Relaxed structures from a DFT study of Ta on Si's site at the C core of the basal 30° Shockley partial in SiC (P63mc)

They can include metastable forms and reference structures, such as a clean host or a free molecule. Learned potentials proposed many of the starting structures, and made any amorphous part.

The defect in the dipole's cell (C448Si447Ta, net moment 1 μB), relaxed in r2SCAN:
896
Lattice="19.1785 -20.1684 -0.681 18.2296 20.1684 0.7312 0 0 12.3107" pbc="T T T"
Si 20.818 -2.199 0.128
C 15.387 -0.33 0.07
Si 11.821 0.282 0.056
C 17.267 -17.957 0.194
Si 20.832 -17.332 0.2
C 20.897 -5.353 0.239
Si 19.106 -4.729 0.224
C 19.053 -2.834 0.151
C 24.433 -2.8 0.183
Si 15.484 -2.219 0.18
Si 26.208 -2.137 0.196
C 15.552 -15.435 0.286
C 20.886 -15.441 0.253
Si 19.112 -14.808 0.262
C 19.141 -12.913 0.291
C 24.5 -12.922 0.319
Si 15.585 -12.288 0.323
Si 20.925 -12.289 0.293
C 15.593 -10.404 0.322
C 20.933 -10.397 0.303
Si 17.369 -9.772 0.301
Si 22.714 -9.761 0.325
C 17.362 -7.879 0.281
C 22.706 -7.86 0.318
Si 15.581 -7.259 0.294
Si 20.919 -7.243 0.283
C 15.56 -5.374 0.264
Si 13.778 -4.751 0.302
Si 24.473 -4.695 0.277
C 13.732 -2.858 0.257
C 13.806 -12.904 0.363
C 10.258 -10.392 0.424
C 26.288 -10.399 0.388
Si 12.038 -9.775 0.372
C 12.034 -7.893 0.351
Si 10.256 -7.284 0.411
Si 26.285 -7.21 0.394
C 10.253 -5.41 0.417
C 26.281 -5.298 0.359
Si 10.235 -2.326 0.416
C 10.223 -0.499 0.382
Si 28.071 -9.764 0.455
C 28.067 -7.853 0.479
Si 8.479 -4.799 0.506
Si 29.894 -4.697 0.544
C 31.672 -5.349 0.598
C 8.482 -2.932 0.567
C 29.939 -2.801 0.604
C 3.217 -2.846 0.669
Si 4.995 -2.223 0.656
Si 31.752 -2.191 0.691
C 5.064 -0.326 0.762
C 31.878 -0.297 0.838
Si 3.316 0.313 0.783
Si 8.634 0.271 0.782
Si 35.416 0.321 0.84
Si 30.141 0.344 0.91
C 3.423 2.204 0.881
C 8.83 2.147 1.031
C 30.201 2.242 1.025
Si 7.042 2.805 0.963
Si 33.738 2.845 0.963
C 7.085 4.698 1.008
Si 5.299 5.345 0.973
Si 7.111 7.866 1.048
Si 28.48 2.971 1.142
Si 10.704 5.315 1.143
Si 32.017 5.374 1.069
C 10.694 7.225 1.136
C 28.491 4.826 1.162
Si 26.71 5.42 1.239
C 26.709 7.296 1.23
Si 12.476 7.86 1.211
Si 28.488 7.903 1.171
C 12.466 9.759 1.219
Si 24.927 10.397 1.225
C 24.928 12.279 1.22
Si 12.472 12.925 1.25
C 24.999 2.252 1.314
C 12.5 4.689 1.264
C 23.183 4.752 1.32
Si 16.08 5.351 1.327
Si 21.406 5.372 1.341
C 16.054 7.247 1.284
C 21.385 7.264 1.308
Si 17.829 7.876 1.304
Si 23.155 7.895 1.283
C 17.818 9.765 1.293
C 23.15 9.775 1.265
Si 14.25 10.393 1.263
Si 19.597 10.398 1.292
C 14.253 12.293 1.283
C 19.602 12.291 1.3
Si 17.827 12.915 1.309
Si 23.158 12.906 1.269
C 17.851 14.804 1.34
C 23.172 14.789 1.301
Si 16.079 15.438 1.34
Si 21.408 15.429 1.338
Si 25.074 0.352 1.435
C 14.344 2.191 1.419
C 19.709 2.215 1.424
Si 12.527 2.788 1.356
Si 17.921 2.837 1.423
Si 23.225 2.864 1.369
C 17.868 4.726 1.356
C 16.129 17.334 1.402
Si 17.918 17.963 1.419
C 23.344 -0.297 1.523
Si 19.808 0.32 1.528
C 17.997 19.859 1.498
C 18.059 -0.322 1.564
Si 14.464 0.296 1.593
C 19.928 -17.959 1.725
Si 18.164 -17.328 1.742
C 16.394 -2.847 1.719
C 21.732 -2.823 1.69
Si 18.15 -2.21 1.676
Si 23.502 -2.181 1.686
C 12.695 -0.355 1.686
C 18.214 -15.439 1.795
Si 16.445 -14.805 1.824
Si 21.789 -14.812 1.803
C 21.817 -12.914 1.831
Si 18.251 -12.29 1.835
C 18.26 -10.402 1.838
Si 20.039 -9.767 1.838
C 14.699 -7.886 1.843
C 20.031 -7.872 1.823
Si 18.248 -7.253 1.813
C 18.226 -5.365 1.775
C 23.582 -5.334 1.818
Si 16.442 -4.74 1.784
Si 21.783 -4.718 1.772
C 27.207 -2.72 1.815
Si 12.836 -2.24 1.801
C 16.471 -12.913 1.854
Si 12.924 -12.277 1.912
Si 23.605 -12.291 1.855
C 12.929 -10.4 1.903
C 23.61 -10.394 1.872
Si 14.704 -9.774 1.864
Si 25.393 -9.757 1.917
C 25.388 -7.846 1.922
Si 12.919 -7.273 1.879
Si 23.598 -7.229 1.861
C 12.904 -5.392 1.86
Si 27.191 -4.653 1.904
Si 9.365 -9.777 1.971
C 9.363 -7.902 1.956
Si 7.588 -7.284 2.022
Si 28.965 -7.221 2.036
C 7.592 -5.412 2.048
Si 11.125 -4.782 1.95
C 11.092 -2.886 1.974
C 28.975 -5.316 2.052
Si 5.834 -4.755 2.108
Si 7.645 -2.259 2.137
Si 29.051 -2.159 2.144
Si 32.58 -4.721 2.161
C 5.863 -2.861 2.172
C 32.63 -2.825 2.228
Si 2.342 -2.21 2.219
Si 34.428 -2.201 2.268
C 7.742 -0.361 2.28
C 2.411 -0.314 2.298
Si 0.659 0.319 2.319
Si 5.983 0.292 2.314
Si 27.635 0.55 2.347
C 34.516 -0.306 2.367
Si 32.759 0.33 2.403
Si 4.335 2.826 2.442
C 29.273 -0.293 2.455
C 6.111 2.182 2.463
C 32.843 2.219 2.497
C 4.39 4.718 2.495
Si 9.78 2.74 2.646
Si 31.091 2.861 2.566
C 9.794 4.656 2.643
C 31.125 4.75 2.614
Si 8.001 5.316 2.572
C 8.008 7.227 2.592
C 27.62 2.369 2.705
Si 29.37 5.417 2.693
C 29.377 7.294 2.701
Si 9.794 7.856 2.662
C 9.787 9.76 2.685
Si 11.57 10.397 2.748
Si 25.852 2.917 2.824
C 25.828 4.79 2.797
Si 13.399 5.332 2.802
Si 24.055 5.396 2.843
C 13.378 7.234 2.764
C 18.722 7.255 2.849
C 24.044 7.28 2.82
Si 15.157 7.868 2.812
Si 20.495 7.883 2.845
Si 25.818 7.901 2.776
C 15.145 9.761 2.808
C 20.486 9.769 2.829
C 25.816 9.775 2.757
Si 16.926 10.395 2.829
Si 22.262 10.4 2.809
C 11.569 12.303 2.774
C 16.931 12.291 2.843
C 22.266 12.288 2.81
Si 15.152 12.916 2.832
Si 20.494 12.913 2.839
C 11.606 2.135 2.894
C 22.359 2.229 2.927
Si 15.244 2.825 2.945
Si 20.58 2.847 2.949
C 15.195 4.715 2.867
C 20.53 4.736 2.891
Si 18.748 5.361 2.887
C 15.177 14.808 2.863
C 20.514 14.8 2.871
Si 18.746 15.435 2.889
C 18.79 17.329 2.948
C 26.054 -0.247 2.989
Si 22.449 0.335 3.042
C 17.043 2.207 2.971
C 15.418 -0.336 3.121
C 20.704 -0.312 3.086
Si 17.159 0.311 3.082
C 19.054 -2.835 3.23
Si 15.5 -2.224 3.248
Si 20.817 -2.199 3.207
C 17.267 -17.956 3.271
Si 20.829 -17.331 3.278
C 20.885 -15.441 3.331
Si 19.111 -14.808 3.34
C 15.569 -5.38 3.34
C 20.898 -5.354 3.318
Si 19.107 -4.73 3.302
C 13.756 -2.874 3.321
C 24.448 -2.787 3.259
Si 26.236 -2.117 3.279
Si 11.792 0.245 3.271
C 15.552 -15.434 3.363
C 13.807 -12.905 3.44
C 19.14 -12.913 3.369
C 24.5 -12.922 3.396
Si 15.585 -12.29 3.4
Si 20.925 -12.289 3.371
C 15.594 -10.406 3.398
C 20.932 -10.398 3.381
Si 12.038 -9.779 3.449
Si 17.37 -9.773 3.378
Si 22.714 -9.762 3.403
C 12.035 -7.899 3.428
C 17.365 -7.881 3.358
C 22.706 -7.862 3.396
Si 15.586 -7.264 3.372
Si 20.919 -7.244 3.361
C 26.283 -5.298 3.435
Si 13.79 -4.764 3.376
Si 24.479 -4.689 3.354
C 10.257 -10.394 3.502
C 26.288 -10.401 3.466
Si 28.071 -9.764 3.532
Si 10.252 -7.299 3.483
Si 26.285 -7.209 3.47
C 10.246 -5.433 3.49
C 28.067 -7.852 3.556
Si 8.476 -4.801 3.583
Si 29.893 -4.699 3.627
C 8.474 -2.927 3.647
Si 10.233 -2.331 3.592
C 31.672 -5.349 3.676
C 3.21 -2.847 3.742
C 29.935 -2.802 3.694
Si 4.986 -2.224 3.727
Si 31.747 -2.187 3.775
C 5.048 -0.328 3.814
Si 3.306 0.312 3.847
C 31.858 -0.293 3.934
Si 8.582 0.259 3.864
Si 35.416 0.322 3.917
Si 30.101 0.352 4.006
C 3.419 2.203 3.959
Si 7.033 2.803 4.04
Si 33.737 2.846 4.04
C 10.216 -0.517 4.144
C 8.812 2.138 4.11
C 30.204 2.24 4.11
C 7.082 4.696 4.087
Si 5.298 5.345 4.051
Si 32.018 5.374 4.146
Si 7.111 7.863 4.125
Si 28.474 2.927 4.228
C 28.486 4.802 4.244
Si 10.703 5.3 4.209
C 10.693 7.215 4.209
Si 28.487 7.904 4.248
C 12.507 4.69 4.331
Si 26.712 5.413 4.318
C 26.71 7.292 4.308
Si 12.475 7.857 4.286
C 12.465 9.757 4.296
C 23.149 9.773 4.342
Si 14.25 10.392 4.341
Si 24.926 10.395 4.303
C 24.926 12.274 4.298
Si 12.472 12.925 4.328
Si 23.157 12.904 4.345
C 24.999 2.261 4.388
Si 12.542 2.794 4.42
Si 23.225 2.865 4.445
C 17.869 4.726 4.434
C 23.183 4.753 4.398
Si 16.081 5.35 4.403
Si 21.406 5.372 4.418
C 16.055 7.247 4.361
C 21.384 7.264 4.386
Si 17.83 7.876 4.382
Si 23.154 7.894 4.36
C 17.818 9.765 4.37
Si 19.597 10.398 4.37
C 14.253 12.292 4.361
C 19.602 12.291 4.377
Si 17.827 12.914 4.387
C 17.85 14.804 4.418
C 23.17 14.788 4.375
Si 16.079 15.438 4.417
Si 21.405 15.428 4.414
Si 25.113 0.37 4.496
C 14.363 2.191 4.489
C 19.71 2.215 4.503
Si 17.923 2.836 4.5
C 16.128 17.333 4.478
Si 17.916 17.963 4.496
C 18.057 -0.321 4.644
C 23.364 -0.289 4.584
Si 14.545 0.294 4.646
Si 19.807 0.32 4.607
C 17.993 19.859 4.576
C 12.853 -0.372 4.722
C 19.927 -17.959 4.803
Si 18.163 -17.328 4.82
Si 21.785 -4.716 4.849
C 16.395 -2.847 4.798
C 21.735 -2.82 4.766
Si 18.152 -2.21 4.755
Si 23.506 -2.174 4.759
C 18.214 -15.439 4.874
Si 16.444 -14.806 4.903
Si 21.788 -14.811 4.88
C 16.47 -12.913 4.932
C 21.817 -12.913 4.909
Si 18.251 -12.29 4.913
Si 23.606 -12.293 4.933
C 18.26 -10.403 4.917
C 23.61 -10.396 4.95
Si 14.709 -9.78 4.942
Si 20.039 -9.768 4.916
C 14.709 -7.898 4.92
C 20.032 -7.873 4.901
Si 18.249 -7.254 4.891
Si 23.598 -7.229 4.937
C 12.932 -5.428 4.935
C 18.227 -5.366 4.853
C 23.583 -5.334 4.893
Si 16.443 -4.741 4.863
C 27.197 -2.73 4.897
Si 12.88 -2.269 4.864
Si 12.925 -12.277 4.989
C 12.93 -10.401 4.981
Si 9.365 -9.779 5.05
Si 25.394 -9.758 4.995
C 9.362 -7.904 5.035
C 25.388 -7.846 4.999
Si 12.933 -7.294 4.955
Si 11.158 -4.85 5.009
Si 27.188 -4.657 4.982
C 11.174 -3.021 5.007
Si 7.587 -7.287 5.098
Si 28.965 -7.223 5.114
C 7.587 -5.416 5.122
C 28.973 -5.32 5.131
Si 5.826 -4.762 5.184
Si 32.582 -4.723 5.238
C 5.838 -2.874 5.245
Si 7.601 -2.259 5.196
Si 29.022 -2.147 5.223
C 32.635 -2.827 5.304
Si 2.34 -2.211 5.296
Si 34.431 -2.201 5.345
C 7.602 -0.365 5.29
C 2.409 -0.314 5.373
C 34.524 -0.306 5.443
Si 0.657 0.318 5.396
Si 5.915 0.297 5.378
C 29.161 -0.262 5.516
Si 32.771 0.331 5.472
C 6.098 2.184 5.541
Si 4.329 2.831 5.52
C 32.847 2.221 5.574
Si 31.095 2.863 5.641
C 4.387 4.72 5.573
Si 8.006 5.31 5.646
Si 9.806 2.731 5.707
C 9.8 4.65 5.716
C 31.126 4.751 5.691
C 8.01 7.223 5.669
Si 9.794 7.854 5.736
C 27.591 2.372 5.778
Si 29.371 5.419 5.763
C 13.378 7.234 5.84
C 29.378 7.295 5.776
C 9.787 9.759 5.761
C 25.815 9.774 5.834
Si 11.57 10.396 5.825
C 10.25 -0.528 5.897
Si 25.838 2.928 5.899
C 15.196 4.716 5.944
C 25.822 4.797 5.876
Si 13.401 5.333 5.877
Si 24.051 5.399 5.921
C 18.722 7.255 5.927
C 24.042 7.282 5.897
Si 15.157 7.868 5.889
Si 20.495 7.883 5.923
Si 25.817 7.9 5.853
C 15.145 9.761 5.885
C 20.486 9.769 5.907
Si 16.926 10.395 5.907
Si 22.262 10.399 5.886
C 11.569 12.302 5.852
C 16.931 12.291 5.921
C 22.266 12.287 5.887
Si 15.153 12.916 5.909
Si 20.494 12.912 5.917
C 15.178 14.807 5.941
C 20.513 14.799 5.948
C 25.948 -0.285 6.045
C 11.648 2.152 5.952
C 17.047 2.207 6.049
C 22.362 2.229 6.005
Si 15.249 2.826 6.02
Si 20.582 2.847 6.027
C 20.53 4.735 5.969
Si 18.748 5.361 5.966
Si 18.746 15.435 5.966
C 18.788 17.329 6.025
Si 22.459 0.335 6.112
Si 27.589 0.554 6.141
C 15.428 -0.333 6.212
C 20.71 -0.311 6.163
Si 11.886 0.258 6.174
Si 17.165 0.311 6.17
C 19.055 -2.834 6.309
C 24.432 -2.8 6.338
Si 15.505 -2.222 6.331
Si 20.819 -2.199 6.285
C 17.267 -17.957 6.35
Si 20.83 -17.331 6.357
C 15.551 -15.435 6.442
C 20.885 -15.441 6.409
Si 19.111 -14.808 6.418
C 19.141 -12.913 6.447
Si 20.925 -12.289 6.449
C 17.365 -7.882 6.437
Si 15.587 -7.265 6.449
Si 20.919 -7.244 6.438
C 15.57 -5.38 6.419
C 20.898 -5.353 6.395
Si 19.107 -4.729 6.38
Si 24.473 -4.695 6.433
C 13.761 -2.874 6.407
Si 26.208 -2.137 6.351
C 13.806 -12.905 6.519
C 24.503 -12.927 6.474
Si 15.585 -12.29 6.48
C 15.594 -10.407 6.478
C 20.933 -10.398 6.459
C 26.288 -10.402 6.543
Si 12.038 -9.78 6.528
Si 17.37 -9.774 6.457
Si 22.714 -9.762 6.481
C 12.036 -7.901 6.506
C 22.707 -7.861 6.473
Si 26.285 -7.21 6.549
C 26.28 -5.298 6.514
Si 13.791 -4.765 6.454
Si 10.262 -2.34 6.481
C 10.257 -10.394 6.581
Si 28.071 -9.765 6.609
C 28.066 -7.853 6.634
Si 10.254 -7.301 6.564
C 10.251 -5.438 6.562
Si 8.484 -4.802 6.643
Si 29.895 -4.697 6.7
C 8.494 -2.929 6.677
Si 8.658 0.214 6.735
C 31.672 -5.349 6.753
C 3.205 -2.85 6.82
C 29.939 -2.801 6.759
Si 4.979 -2.229 6.803
Si 31.752 -2.191 6.846
C 5.024 -0.333 6.892
Si 3.295 0.312 6.93
C 31.878 -0.297 6.993
Si 35.416 0.321 6.997
C 3.419 2.203 7.038
Si 30.141 0.344 7.066
Si 7.055 2.78 7.108
Si 33.737 2.845 7.118
Si 5.305 5.337 7.126
C 8.854 2.093 7.176
C 30.202 2.242 7.181
C 7.094 4.681 7.162
Si 32.017 5.374 7.225
Si 7.113 7.863 7.201
Si 28.48 2.971 7.297
C 28.491 4.826 7.318
Si 10.709 5.309 7.279
C 10.694 7.221 7.283
Si 28.488 7.902 7.327
C 12.508 4.696 7.408
Si 26.71 5.419 7.395
C 16.054 7.247 7.44
C 26.709 7.295 7.386
Si 12.477 7.858 7.363
Si 23.154 7.895 7.439
C 12.466 9.758 7.373
C 17.818 9.765 7.448
C 23.149 9.774 7.42
Si 14.25 10.392 7.418
Si 19.597 10.398 7.448
Si 24.926 10.395 7.382
C 14.253 12.293 7.439
C 24.927 12.276 7.377
Si 12.472 12.925 7.405
Si 23.156 12.902 7.423
C 24.999 2.252 7.47
Si 12.551 2.802 7.491
Si 23.224 2.864 7.526
C 17.868 4.726 7.512
C 23.183 4.752 7.476
Si 16.08 5.351 7.482
Si 21.405 5.372 7.497
C 21.384 7.263 7.464
Si 17.829 7.876 7.46
C 19.602 12.291 7.456
Si 17.827 12.914 7.465
C 17.85 14.804 7.497
C 23.167 14.783 7.453
Si 16.079 15.438 7.496
Si 21.404 15.426 7.492
Si 25.074 0.352 7.591
C 14.363 2.194 7.564
C 19.71 2.216 7.581
Si 17.922 2.837 7.579
C 16.128 17.334 7.558
Si 17.917 17.963 7.576
C 18.06 -0.321 7.726
C 23.344 -0.297 7.68
Si 14.502 0.298 7.714
Si 19.809 0.32 7.688
C 17.996 19.859 7.657
C 21.731 -2.822 7.847
Si 18.151 -2.209 7.836
Si 23.501 -2.181 7.842
C 12.758 -0.355 7.765
C 19.929 -17.96 7.882
Si 18.164 -17.329 7.898
C 18.227 -5.365 7.932
Si 16.442 -4.739 7.942
Si 21.783 -4.717 7.928
C 16.394 -2.845 7.88
Si 12.849 -2.245 7.929
C 18.215 -15.44 7.951
Si 16.445 -14.806 7.981
Si 21.791 -14.815 7.957
C 16.471 -12.913 8.01
C 21.819 -12.916 7.986
Si 18.252 -12.29 7.991
Si 23.606 -12.292 8.009
C 18.261 -10.402 7.995
C 23.61 -10.395 8.026
Si 14.705 -9.775 8.02
Si 20.039 -9.768 7.994
C 14.701 -7.888 7.998
C 20.031 -7.872 7.979
Si 12.922 -7.276 8.032
Si 18.248 -7.253 7.969
Si 23.598 -7.229 8.017
C 12.911 -5.398 8.011
C 23.582 -5.334 7.974
C 11.11 -2.909 8.047
C 27.207 -2.72 7.971
Si 12.924 -12.276 8.069
C 12.929 -10.4 8.06
Si 9.365 -9.776 8.129
Si 25.394 -9.758 8.072
C 9.363 -7.9 8.116
C 25.388 -7.846 8.077
Si 11.134 -4.792 8.07
Si 27.191 -4.653 8.059
Si 7.589 -7.279 8.176
Si 28.966 -7.222 8.191
C 7.595 -5.403 8.197
C 28.975 -5.316 8.207
Si 7.628 -2.294 8.229
C 7.67 -0.439 8.203
Si 5.827 -4.765 8.258
Si 32.58 -4.721 8.316
C 5.85 -2.88 8.313
Si 29.051 -2.159 8.3
C 32.63 -2.825 8.384
Si 2.344 -2.212 8.376
Si 34.428 -2.201 8.424
Si 5.965 0.276 8.412
C 2.416 -0.316 8.46
C 34.517 -0.306 8.524
Si 0.662 0.318 8.479
Si 27.635 0.55 8.502
C 29.273 -0.293 8.61
Si 32.759 0.33 8.559
C 6.13 2.168 8.617
Si 4.342 2.82 8.596
C 4.395 4.713 8.65
C 32.843 2.219 8.653
Si 31.091 2.861 8.722
Si 8.006 5.316 8.721
C 8.01 7.226 8.746
Si 9.831 2.76 8.781
C 9.805 4.668 8.784
C 31.125 4.75 8.77
Si 29.37 5.418 8.849
Si 9.795 7.855 8.813
C 9.788 9.759 8.838
C 27.62 2.369 8.86
C 13.377 7.236 8.919
C 29.377 7.294 8.858
Si 25.818 7.902 8.931
C 25.816 9.775 8.913
Si 11.571 10.396 8.903
C 11.569 12.303 8.929
C 11.655 2.167 9.029
Si 25.852 2.917 8.979
C 15.193 4.716 9.023
C 20.528 4.736 9.047
C 25.828 4.79 8.952
Si 13.399 5.335 8.957
Si 18.747 5.361 9.044
Si 24.055 5.396 8.999
C 18.722 7.255 9.005
C 24.044 7.281 8.975
Si 15.156 7.868 8.967
Si 20.494 7.883 9.001
C 15.145 9.761 8.963
C 20.486 9.769 8.985
Si 16.926 10.395 8.985
Si 22.262 10.4 8.964
C 16.931 12.291 8.999
C 22.266 12.287 8.967
Si 15.152 12.916 8.987
Si 20.494 12.912 8.995
C 15.177 14.808 9.019
C 20.514 14.799 9.027
Si 18.747 15.434 9.045
C 26.055 -0.247 9.144
C 17.042 2.207 9.128
C 22.358 2.229 9.084
Si 15.244 2.825 9.101
Si 20.579 2.847 9.106
C 18.791 17.329 9.104
C 20.701 -0.311 9.245
Si 17.148 0.311 9.243
Si 22.447 0.335 9.199
C 15.397 -0.33 9.284
Si 11.887 0.281 9.287
C 17.268 -17.957 9.427
Si 20.835 -17.334 9.433
C 19.051 -2.834 9.389
C 24.449 -2.787 9.415
Si 15.488 -2.219 9.406
Si 20.815 -2.199 9.365
Si 26.236 -2.117 9.435
C 15.552 -15.435 9.519
C 20.888 -15.443 9.486
Si 19.113 -14.81 9.495
C 19.141 -12.914 9.525
Si 20.926 -12.29 9.526
C 20.933 -10.398 9.536
Si 17.369 -9.772 9.534
C 17.362 -7.879 9.514
Si 15.582 -7.26 9.527
Si 20.918 -7.244 9.517
C 15.562 -5.374 9.496
C 20.896 -5.353 9.474
Si 13.78 -4.753 9.531
Si 19.105 -4.728 9.459
Si 24.479 -4.689 9.51
C 13.735 -2.86 9.478
C 10.327 -0.539 9.534
C 13.807 -12.905 9.596
C 24.499 -12.92 9.552
Si 15.585 -12.288 9.557
C 15.593 -10.404 9.555
C 26.288 -10.4 9.62
Si 12.037 -9.774 9.605
Si 22.714 -9.762 9.558
C 12.034 -7.891 9.584
C 22.706 -7.862 9.551
Si 10.254 -7.281 9.638
Si 26.285 -7.209 9.625
C 10.251 -5.405 9.638
C 26.283 -5.298 9.59
Si 10.254 -2.338 9.634
C 10.257 -10.391 9.659
Si 28.071 -9.765 9.687
C 28.067 -7.853 9.711
Si 8.477 -4.783 9.732
C 31.672 -5.349 9.831
Si 29.893 -4.699 9.782
C 8.472 -2.893 9.78
C 29.935 -2.803 9.849
C 3.219 -2.846 9.898
Si 5.001 -2.231 9.879
Si 31.746 -2.187 9.931
Ta 8.647 0.252 9.913
C 5.09 -0.333 9.968
Si 3.329 0.308 10.004
C 31.858 -0.293 10.09
Si 35.419 0.321 10.074
C 3.429 2.199 10.114
Si 30.101 0.352 10.161
Si 7.039 2.824 10.198
Si 33.738 2.846 10.195
C 7.084 4.709 10.24
Si 5.298 5.349 10.205
C 30.204 2.24 10.265
C 8.874 2.266 10.295
Si 32.018 5.374 10.302
Si 7.112 7.865 10.279
Si 28.474 2.927 10.384
C 28.486 4.802 10.399
Si 10.705 5.31 10.368
C 10.692 7.221 10.363
Si 12.476 7.858 10.443
Si 28.488 7.906 10.405
C 24.999 2.261 10.544
C 12.505 4.698 10.491
Si 26.713 5.414 10.473
C 16.053 7.247 10.518
C 21.385 7.264 10.541
C 26.71 7.294 10.464
Si 17.829 7.876 10.537
Si 23.155 7.895 10.516
C 12.466 9.758 10.452
C 17.818 9.765 10.526
C 23.15 9.775 10.498
Si 14.25 10.392 10.496
Si 19.597 10.398 10.526
Si 24.927 10.398 10.459
C 14.253 12.293 10.516
C 19.602 12.291 10.534
C 24.929 12.28 10.454
Si 12.472 12.925 10.483
Si 17.827 12.914 10.543
Si 23.157 12.904 10.502
C 23.172 14.786 10.532
C 14.358 2.196 10.648
Si 12.544 2.806 10.579
Si 23.225 2.865 10.6
C 17.866 4.725 10.591
C 23.183 4.753 10.553
Si 16.077 5.35 10.561
Si 21.406 5.373 10.573
C 17.851 14.804 10.574
Si 16.08 15.438 10.573
Si 21.408 15.428 10.57
C 16.13 17.333 10.635
C 23.364 -0.289 10.74
Si 25.113 0.37 10.652
C 19.706 2.215 10.66
Si 17.918 2.835 10.658
Si 17.919 17.963 10.653
C 17.998 19.858 10.735
C 18.044 -0.32 10.805
Si 14.503 0.3 10.814
Si 19.799 0.32 10.766
C 21.735 -2.82 10.921
Si 18.143 -2.209 10.913
Si 23.506 -2.174 10.914
C 12.778 -0.346 10.882
C 19.931 -17.961 10.958
Si 18.165 -17.33 10.975
C 18.215 -15.44 11.029
Si 21.789 -14.812 11.035
Si 18.246 -7.252 11.047
C 18.222 -5.363 11.009
C 23.583 -5.334 11.048
Si 16.436 -4.736 11.02
Si 21.785 -4.716 11.004
C 16.382 -2.842 10.957
Si 12.846 -2.238 11.022
Si 16.446 -14.806 11.058
C 16.471 -12.913 11.088
C 21.818 -12.914 11.064
Si 12.925 -12.275 11.145
Si 18.252 -12.29 11.068
Si 23.605 -12.29 11.089
C 12.929 -10.397 11.137
C 18.26 -10.401 11.072
C 23.61 -10.394 11.105
Si 14.706 -9.774 11.097
Si 20.038 -9.767 11.072
Si 25.394 -9.757 11.15
C 14.701 -7.888 11.075
C 20.03 -7.871 11.057
Si 12.924 -7.276 11.111
Si 23.598 -7.229 11.093
C 12.914 -5.401 11.091
Si 27.188 -4.657 11.137
C 27.198 -2.731 11.052
Si 9.367 -9.771 11.206
C 9.366 -7.89 11.191
C 25.389 -7.845 11.154
Si 11.14 -4.798 11.168
C 11.121 -2.936 11.168
Si 7.59 -7.278 11.253
Si 28.965 -7.223 11.269
C 7.594 -5.403 11.278
C 28.973 -5.32 11.286
Si 5.83 -4.761 11.34
Si 32.582 -4.723 11.393
C 5.851 -2.872 11.403
Si 7.622 -2.279 11.386
Si 29.021 -2.147 11.378
C 32.635 -2.827 11.46
Si 2.351 -2.211 11.453
Si 34.431 -2.201 11.5
C 2.431 -0.315 11.533
C 7.655 -0.411 11.593
C 34.524 -0.306 11.598
Si 0.669 0.317 11.553
Si 5.952 0.295 11.55
Si 32.771 0.331 11.627
C 29.161 -0.262 11.671
C 6.114 2.186 11.695
C 32.847 2.22 11.73
Si 4.335 2.829 11.675
C 4.39 4.719 11.728
Si 31.095 2.863 11.796
C 31.126 4.751 11.846
Si 8.005 5.324 11.808
C 8.008 7.231 11.825
C 27.591 2.372 11.933
Si 9.812 2.783 11.896
C 9.804 4.684 11.889
Si 29.372 5.42 11.918
C 29.378 7.296 11.932
Si 9.795 7.856 11.894
C 9.788 9.76 11.917
C 25.822 4.797 12.032
Si 13.396 5.332 12.04
C 13.375 7.234 11.999
Si 15.155 7.868 12.046
Si 25.819 7.903 12.008
C 15.144 9.761 12.041
C 25.817 9.778 11.989
Si 11.571 10.396 11.981
Si 22.262 10.4 12.042
C 11.569 12.303 12.007
C 22.267 12.289 12.044
C 11.63 2.17 12.111
Si 25.838 2.928 12.054
C 15.191 4.715 12.103
C 20.53 4.736 12.124
Si 18.748 5.361 12.121
Si 24.052 5.4 12.076
C 18.722 7.255 12.082
C 24.043 7.284 12.053
Si 20.495 7.884 12.078
C 20.486 9.769 12.062
Si 16.926 10.394 12.062
C 16.931 12.291 12.076
Si 15.153 12.916 12.065
Si 20.495 12.913 12.073
C 15.178 14.807 12.096
C 20.516 14.801 12.105
Si 18.748 15.435 12.123
C 25.948 -0.285 12.2
C 17.037 2.207 12.209
C 22.362 2.23 12.16
Si 15.238 2.824 12.184
Si 20.581 2.847 12.182
C 18.795 17.33 12.181
C 20.709 -0.312 12.316
Si 17.142 0.311 12.33
Si 22.459 0.335 12.266
Si 27.59 0.554 12.296
